Simulation summary

| Crystal | Space group | Case | Functional | WF [eV] |
|---|---|---|---|---|
| zirconium tantalum antimonide (ZrTaSb) | I4/mmm, tetragonal | (101) facet, outermost layer a half layer of Ta, subsurface Sb | r²SCAN | 4.20 |
| barium aluminum tin silicide (Ba3Al2SnSi) | Imm2, orthorhombic | (011) facet, outermost layer Ba, subsurface Ba and Si | r²SCAN | 2.42 |
| Zr8C2N | C2/m, monoclinic | (110) facet, outermost layer N, subsurface Zr | r²SCAN | 3.46 |
| neodymium cobalt carbide (NdCoC2) | Cc, monoclinic | (001) facet, outermost layer a half layer of Nd, subsurface C | r²SCAN | 2.18 |